Simulation summary

DFT (PBEsol) predicts that a $\mathrm{Pb_{Si}}$ center (5-fold site) in Mg$_5$Si$_3$ in I4/mcm, tetragonal (4.17% Pb) has an electronic DOS in a window of about ±0.4 eV centered on the Fermi energy of 0.363 states/eV per atom.
r²SCAN+rVV10 gives a freestanding sheet of Bi$_2$Sb$_4$S$_4$Te$_5$ in Cm, monoclinic (2 layers) an electron effective mass m* of 0.14 m_0.
TM predicts that a thin (100)-oriented layer of InAl$_2$P$_2$As (about 8 Å thick (on the ordered crystal's own axes)) has a theoretical band-gap energy of 1.22 eV.
WC predicts that a (11$\bar{2}$0) slab of BaCa$_2$Br$_6$ in P$\bar{3}$1m, trigonal (7.4 Å film) has an electron affinity χ of 2.41 eV.
PBEsol+SOC predicts that the (110) surface of NbCr in Pm-3m (4.3 Å film) has an electronic DOS in a window of about ±0.2 eV centered on the Fermi energy of 1.396 states/eV per atom, a largest on-site spin moment of 1.645 Bohr magnetons and a largest magnitude of the atomic orbital moment μ$_L$ of 0.022 Bohr magnetons.
HSEsol gives Hf5MnRh4 in P4/mmm (remark: doubtful) an electronic DOS in a window of about ±0.2 eV centered on the Fermi energy of 0.662 states/eV per atom.
r2SCAN meta-GGA gives a neutral Li vacancy in LiPdH in P4/mmm (48-atom cell, from the pure elements) a formation energy E$_f$ of 0.93 eV.
DFT-LDA gives a $\mathrm{Sb_{Se}}$ center (site 4 of 4) in HfZr$_2$TaSe$_8$ in C2/m, monoclinic (1 in 16) (remark: doubtful: it includes the strain energy of another functional's geometry) a substitutional energy of 2.09 eV.
r2SCAN meta-GGA predicts that Al substituting for Ga in Sc4Ru2NiGa in R-3m (1 in 4) has an a of 4.548 angstrom, a lattice constant c of 22.36 angstrom, an average nearest-neighbor distance at the 14-coordinate dopant site of 2.992 angstrom and a change in cell volume per atom of 0.208 %.
r²SCAN+D3(BJ) predicts that a freestanding sheet of Sn$_2$S$_3$Te in Pmc2$_1$, orthorhombic (1 layer) has an average nearest-neighbor distance ⟨d$_{NN}$⟩ of 2.625 angstrom, a geometric thickness (center to center of the outermost atoms) of 3.298 angstrom, an a of 3.789 angstrom and a b of 6.494 angstrom.
r2SCAN meta-GGA gives a (10$\bar{1}$1) slab of Ba$_2$N in R$\bar{3}$m, rhombohedral (6.7 Å film) an electronic DOS in a window of about ±0.2 eV centered on the Fermi energy of 0.475 states/eV per atom.
AM05 predicts that a (11$\bar{2}$0) slab of FeCoPt in P$\bar{6}$m2, hexagonal (8.2 Å film) (remark: doubtful: it includes the strain energy of another functional's geometry) has a surface formation energy of 2.42 J m-2.
r2SCAN meta-GGA predicts that a $\mathrm{V_{O}}^{0}$ center (site 2 of 4) in tavorite-type LiNiSO$_4$F (32-atom cell) has a total spin magnetic moment of the cell of 0.000 Bohr magnetons and a largest on-site spin moment of 1.729 Bohr magnetons.
rVV10 gives GeBiTe$_3$ in P2$_1$/m, monoclinic (remark: without LO-TO splitting) a highest phonon wavenumber at q = 0 (without LO–TO splitting) of 158 cm^-1.
rVV10 predicts that a F_S center (site 7 of 7) in trigonal W3ReS7Se in P3m1 (1 out of 21) has a substitutional energy of -0.16 eV.
HSE06 hybrid DFT predicts that a (110) slab of MgYPdAg in F$\bar{4}$3m, cubic (7.2 Å film) has a theoretical band-gap energy of 0.00 eV.
HSE06 hybrid DFT gives a (110) slab of CoPtCuAl$_5$ in P4mm, tetragonal (10.0 Å film) an electronic DOS in a window of about ±0.2 eV centered on the Fermi energy of 0.289 states/eV per atom, a degree of spin polarisation around E$_F$ of -0.13 % and a largest on-site spin moment of 1.606 Bohr magnetons.
N12 predicts that a (110) slab of Pb$_4$GeTe$_5$ in I4, tetragonal (21.3 Å film) has an IP of 4.20 eV.
PBEsol+SOC predicts that a (010) slab of VPd$_5$ in Cmmm, orthorhombic (5.7 Å film) has an electronic DOS in a window of about ±0.2 eV centered on the Fermi energy of 1.026 states/eV per atom, a largest on-site spin moment of 0.681 Bohr magnetons and a largest magnitude of the atomic orbital moment μ$_L$ of 0.020 Bohr magnetons.
HSE06 hybrid DFT predicts that a (11$\bar{2}$0) slab of Ga$_3$Al$_2$N$_3$P$_2$ in R3m, rhombohedral (5.1 Å film) (remark: doubtful: it includes the strain energy of another functional's geometry) has a surface formation energy of 0.87 J m-2.
DFT-LDA predicts that a $\mathrm{Bi_{S}}$ center in Ag$_2$CdSnS$_4$ in I$\bar{4}$2m, tetragonal (1 in 16) (remark: doubtful) has a total spin magnetic moment of the cell of 0.409 Bohr magnetons and a largest on-site spin moment of 0.094 Bohr magnetons.
OFR2 predicts that Ga$_2$Al$_3$O$_8$ in C2/m, monoclinic (remark: doubtful: it includes the strain energy of another functional's geometry) has a formation enthalpy of -2.45 eV per atom.
MACE-MPA-0 (machine-learned potential) gives La$_2$Pd$_4$P$_3$ in I$\bar{4}$m2, tetragonal an elastic stiffness coefficient c$_{44}$ of 31.79 GPa, a Poisson's ratio (Voigt–Reuss–Hill average) of 0.350, a longitudinal wave speed c$_L$ in a polycrystal of 4.546 km/s, a shear sound speed (polycrystalline) of 2.184 km/s and a θ$_D$ from the mean sound velocity of 273.5 K.
DFT (PBEsol) predicts that a (001) slab of Ca$_8$Y in I4/mmm, tetragonal (10.9 Å film) (remark: doubtful) has an electronic DOS in a window of about ±0.2 eV centered on the Fermi energy of 1.419 states/eV per atom.
PBEsol+D3(BJ) gives the (11-20) surface of LiBeAs in P63mc (7.7 Å film) an electron affinity χ of 2.80 eV.
DFT (PBEsol) gives Co$_6$LiZnGa$_4$ in I4/mmm, tetragonal a bulk modulus B$_0$ of 175 GPa.
DFT (PBEsol) gives a $\mathrm{Ti_{Hf}}$ center in HfWSi in Pnma, orthorhombic (1 in 8) an electronic DOS in a window of about ±0.4 eV centered on the Fermi energy of 0.410 states/eV per atom.
r2SCAN meta-GGA gives Mg$_2$YSi$_2$ in P4/mmm, tetragonal an electronic DOS in a window of about ±0.4 eV centered on the Fermi energy of 0.311 states/eV per atom.
HSE06 hybrid DFT predicts that the (100) surface of SrCuO2 in Cmcm (3.6 Å film) (remark: doubtful) has a WF of 1.56 eV.
BEEF-vdW predicts that Ti$_6$Al$_2$N in P$\bar{3}$m1, trigonal has an electronic DOS in a window of about ±0.4 eV centered on the Fermi energy of 1.018 states/eV per atom.
AM05 predicts that a $\mathrm{Zn_{Fe}}$ center in FeCo$_2$Pt in P4/mmm, tetragonal (12.5% Zn) has an electronic DOS in a window of about ±0.4 eV centered on the Fermi energy of 1.107 states/eV per atom, a degree of spin polarisation around E$_F$ of -43.58 %, a total spin magnetic moment of the cell of 47.52 Bohr magnetons and a largest on-site spin moment of 2.718 Bohr magnetons.
PET-MAD-S 1.6 (machine-learned potential) gives B$_4$P$_2$AsSb in Cm, monoclinic a θ$_D$ from the mean sound velocity of 710.7 K.